r2SCAN+rVV10 gives SrPd in Pm-3m an atomic volume of 24.9 A^3/atom. G0W0@r2SCAN predicts that Ti2As3Se in P4mm, no. 99 has a τe at 2 eV (G₀W₀) of 3.5 fs, a G0W0 electron inelastic mean free path at 2 eV of 1.1 nm, a G0W0 electron inelastic mean free path at 5 eV of 1.6 nm, a G0W0 hole lifetime at 2 eV of 11.7 fs and a G0W0 hole inelastic mean free path at 2 eV of 3.9 nm. r2SCAN predicts that Sn5Te6 in C2/m (temperature: 300) has a Γ_4ph/Γ_total of heat-carrying phonons at 300 K (r2SCAN, BTE) of 13.9 % and a κ-weighted median phonon MFP (r2SCAN, BTE, 300 K) of 10.6 nm. r2SCAN predicts that CaRhCu in Imma has a transport spin polarisation Pt (negative for minority spin) of 0.00 %, a minimum directional plasma frequency of 3.14 eV, a largest plasma energy ħω_p along any direction of 4.43 eV, a resistivity–mean free path product of 14.4 10⁻¹⁶ Ω m², a ρ × λ (best axis) of 11.5 10⁻¹⁶ Ω m² and a ρλ along the worst axis of 17.9 10⁻¹⁶ Ω m². r2SCAN gives the holmium ruthenium carbide HoRu3C in Pm-3m, no. 221 (remark: 4f moments left out) a net magnetization of 0.00 Bohr magnetons per atom. derived from AMSET without the carriers' screening of phonons (r2SCAN's bands fitted to HSE06's, with spin-orbit coupling), and from the phonons' Boltzmann equation (r2SCAN) gives Ag2MgGeO4 in Pc, no. 7 (temperature: 600, bands: hse06, carriers: electrons, doping: 19) an n-type zT_max at 600 K with κ_lat extrapolated from 300 K of 0.206. DD-r2SCANH with spin-orbit coupling gives Mg2HgZnS4 in I-42m a calculated energy gap of 3.41 eV. r2SCAN+rVV10 gives the indium bismuth phosphide In4BiP3 in Amm2, no. 38 an atomic volume of 28.3 A^3/atom. r2SCAN+U with independent particles and r2SCAN+U's gap, at 1150 nm predicts that calcite-type ferric borate (gap: own, wavelength: 1150, thickness: 200) has a real part of the refractive index at 1150 nm (provided the direct gap exceeds the photon energy) of 2.20 and a birefringence at 1150 nm (if below the direct band gap) of 0.077. r2SCAN gives Y12Ni6Pb intermetallic in Im-3, no. 204 (remark: the magnetic order is undecided) a net magnetization of 0.09 Bohr magnetons per atom. r2SCAN+rVV10 predicts that CdGeAsP in I2_12_12_1, no. 24 has a max. principal κL (300 K, BTE, r2SCAN) of 8.73 W/(m K). r2SCAN predicts that the (100) surface of PrCu4Al in Cmmm has a γ_surf of 1.49 J m-2. HSE06+D3 predicts that MgSn(BO3)2 in R-3 has a calculated energy gap of 6.08 eV. r2SCAN predicts that the yttrium scandium sulfide YSc4S6 in Cmcm, no. 63 has a theoretical density of 3.61 g/cc, an E_hull (compound itself excluded from the hull) of 22 meV/atom, an atomisation energy per atom of 5.66 eV per atom and a Fermi-level density of states of 0.33 per eV per atom. r2SCAN with the gap of G0W0@r2SCAN, with independent particles predicts that digallium tritelluride in Cc, no. 9 (gap: G0W0, wavelength: 532, pitch: 239, height: 266) has a n_film(532 nm) of 3.83 and a thin-film extinction coefficient (k) at λ = 532 nm of 0.49. optB86b-vdW predicts that BaAl in R-3m has a net magnetization of 0.00 Bohr magnetons per atom.